formula; symmetry; theory; remark; alloy formation enthalpy from the P4/mmm parent compounds V2MnRu3 and V2MnIr3 [meV atom⁻¹]
V2MnRu2Ir; I4/mmm; PET-OMat-S (machine-learned potential); "not the ground state; doubtful: the cell and its end members may not have kept one structure"; -17.13